Compound; System; Method; Remark; Quadrupole coupling C_Q of ¹¹⁵In [MHz]
InGaZnO4 (amorphous, low density, 5.24 g/cm³); "In atom (bonded to 4 O; 3.94 Å from the defect) at an O vacancy holding two H (charge 0; as two H on metals; the missing O was bonded to 2 Ga and 2 Zn; nearest metals Ga at 1.8 Å, Zn at 2.1 Å, Ga at 2.7 Å, Zn at 2.7 Å and Zn at 3.6 Å)"; HSE06 on r2SCAN geometries; "such values missed their lab check, which had only other elements; a learned potential made the glass; includes a lasting rearrangement of the glass; the sign means little, as η is near 1"; -402